Calculations on Pd2AgSb2 (C2/m) with r2SCAN meta-GGA yield a shear modulus of 25.3 GPa, a Young's modulus of 70.1 GPa, a Poisson ratio of 0.39, a density of 9.19 g/cm³, a hydrostatic bulk modulus of 100 GPa and a universal anisotropy index of 0.70.
With r2SCAN meta-GGA, we obtain for PrFe4P12 (Im-3) a reflectance (450 nm) of 46 %, a reflectance (550 nm) of 47 %, a reflectance (633 nm) of 48 % and a reflectance (650 nm) of 48 %.
With r2SCAN meta-GGA, we obtain for inverse perovskite Ti3InC (remark: metallic, and in good metals electrons carry most of the heat) an electronic thermal conductivity by Wiedemann Franz at 300 K of 17 W/(m K), a bulk over shear modulus of 1.60, a longitudinal sound speed of 6.97 km/s, a transverse sound speed of 4.07 km/s, a mean sound speed of 4.52 km/s, a Debye temperature of 543 K and a minimum lattice thermal conductivity of 1.4 W/(m K).
Calculations on Rh4Pt8In (C2/m) with r²SCAN + spin-orbit coupling yield a magnetic anisotropy constant of 4.90 MJ/m³, a magnetic anisotropy energy of 1.5 meV per magnetic atom, a magnetic anisotropy field of 34 T, a magnetic hardness parameter of 6.95, a bound on the energy product of 25 kJ/m³ and a spin magnetisation of 0.36 T.
Calculations on C3H5N2O4PZn (P21/c) with HSE06 hybrid DFT yield a calculated least direct gap of 6.13 eV and a calculated band gap with spin-orbit coupling of 5.96 eV.
Calculations on HfTiN (C2/m) with r2SCAN meta-GGA yield an interband ε2 (0.5 eV) of 41, an interband ε2 (0.75 eV) of 26, an interband ε2 (1 eV) of 23, an interband ε2 (1.25 eV) of 21, an interband ε2 (1.5 eV) of 17 and an interband ε2 (2 eV) of 15.
With r2SCAN meta-GGA, we obtain for Ta2V3B6 (Cmmm) a field gradient Vzz (Ta) of -4.00 ×10²¹ V/m², a field gradient's asymmetry (Ta) of 0.98, a quadrupole coupling size (Ta) of 307 MHz and a highest NQR line (Ta) of 59.0 MHz.
Calculations on La8NiAg2 (C2/m) with r2SCAN meta-GGA yield a permittivity at 633 nm (ε1) of -11 and a permittivity at 633 nm (ε2) of 23.
Calculations on Ti5TaNb2 (Cm) with r2SCAN meta-GGA yield a field gradient Vzz (Ta) of 14.3 ×10²¹ V/m², a field gradient's asymmetry (Ta) of 0.61, a quadrupole coupling size (Ta) of 1100 MHz and a highest NQR line (Ta) of 226 MHz.
With r2SCAN meta-GGA, we obtain for TiMn4Al (F-43m) a nearest neighbours (Mn–Mn) of 2.39 Å, a nearest neighbours (Mn–Al) of 2.83 Å and a nearest neighbours (Ti–Mn) of 2.84 Å.
Calculations on La4Ni3O10 (I4/mmm) with r²SCAN+U yield an electrons per atom (filled shells, O 2p) of 4.9 and a band centre from the Fermi level (filled shells, O 2p) of -3.25 eV.
With r²SCAN shifted to the HSE06 gap + spin-orbit coupling, we obtain for ordered Cd0.5Zn0.5Te (P3m1) a refractive index at 589 nm (across c) of 2.93 and a refractive index at 589 nm (along c) of 3.02.
Calculations on YIr2B2 (Fddd) with r2SCAN meta-GGA yield a colour CIELAB (L*) of 67, a colour CIELAB (a*) of -1, a colour CIELAB (b*) of -6 and a colour CIELAB (C*) of 6.
With r²SCAN+U, we obtain for Ce2I3Cl3 (P-6) an electron mass (along c) of 40 m_e.
Calculations on La6Sn2AsTe3 (C2/m) with r²SCAN+rVV10 yield a nearest neighbours (La–As) of 3.11 Å, a nearest neighbours (La–Sn) of 3.17 Å and a nearest neighbours (La–Te) of 3.27 Å.
Calculations on Tl3As2F9 (P-3m1) with r2SCAN meta-GGA yield a distance to the next valence band of 2.24 eV.
With r2SCAN meta-GGA, we obtain for Ca2PtIn (Amm2) a mean Bader basin volume (Ca) of 15.7 Å³, a mean Bader basin volume (Pt) of 39.5 Å³ and a mean Bader basin volume (In) of 36.3 Å³.
With r2SCAN meta-GGA, we obtain for V2NiPt9 (P4/mmm) a nearest neighbours (V–Pt) of 2.68 Å, a nearest neighbours (Ni–Pt) of 2.74 Å and a nearest neighbours (Pt–Pt) of 2.74 Å.
Calculations on MgNiCo5O12 (P1) with r²SCAN+U+rVV10 shifted to the HSE06 gap yield a refractive index at long wavelengths of 2.68, an electronic permittivity of 7.17, a refractive index at 589 nm of 3.01, a birefringence at long wavelengths of 0.547, a birefringence at 589 nm of 0.725 and an onset of direct absorption at 1 per μm of 2.63 eV.
Calculations on ScRh2Al (Fm-3m) with r2SCAN meta-GGA yield a shear modulus of 95.8 GPa, a Young's modulus of 244 GPa, a Poisson ratio of 0.27, a density of 7.80 g/cm³, a hydrostatic bulk modulus of 180 GPa and a universal anisotropy index of 0.05.
Calculations on K2LiCdF6 (Fm-3m) with r2SCAN meta-GGA yield a site moments (Cd) of 0.20 μB and a site moments (F) of 0.14 μB.
Calculations on Fe3CrSn2(PO4)6 (R3) with r²SCAN+U yield an electron mass (in the ab plane) of 33 m_e.
With r2SCAN meta-GGA, we obtain for Sc3Rh2Si3 (Cmcm) a formation energy of -1.09 eV/atom.
With r2SCAN meta-GGA, we obtain for Gd2SnS5 (Pbam) a nearest neighbours (Sn–S) of 2.56 Å and a nearest neighbours (Gd–S) of 2.76 Å.
With HSE06 hybrid DFT, we obtain for LiTlS2 (I-42d) a calculated least direct gap of 2.17 eV, a calculated band gap with spin-orbit coupling of 2.15 eV and a calculated least direct gap with spin-orbit coupling of 2.15 eV.
With r2SCAN meta-GGA, we obtain for Gd2Mo3O12 (C2/c) an electron effective mass of 3.10 m_e.
With r2SCAN meta-GGA, we obtain for Ag2Zn9In (R-3m) a formation energy of 0.02 eV/atom.
Calculations on La3RhC4 (C2/m) with r2SCAN meta-GGA yield a mean Bader basin volume (La) of 22.1 Å³, a mean Bader basin volume (Rh) of 21.2 Å³ and a mean Bader basin volume (C) of 13.9 Å³.
With r²SCAN+rVV10, we obtain for Y3SiTe2 (C2/c) a width of hyperbolic range of 0.00 eV and a mean interband ε2 from 800 to 2500 nm of 3.9.
With r2SCAN meta-GGA, we obtain for Li3CeS3 (R-3) a mean Bader charge (Li) of 0.88 e, a mean Bader charge (Ce) of 1.87 e and a mean Bader charge (S) of -1.51 e.
With r2SCAN meta-GGA, we obtain for V6Mn5Ge (Immm) a resistivity times mean free path along worst axis of 20.6 ×10⁻¹⁶ Ω m² and a spin polarisation of current of -53 %.
Calculations on SrCu3Pd4O12 (Im-3) with r²SCAN+U yield a site moments (Cu) of 0.63 μB, a site moments (Pd) of 0.07 μB and a site moments (O) of 0.07 μB.